Calculated properties

Within r²SCAN+rVV10, Rb2ZrOS2 in Cmcm is found to have a net spin moment of 0.00 μB/atom.
Within r²SCAN+rVV10, CdSb2S3Br2 in P-3m1 is found to have a net spin moment of 0.00 μB/atom.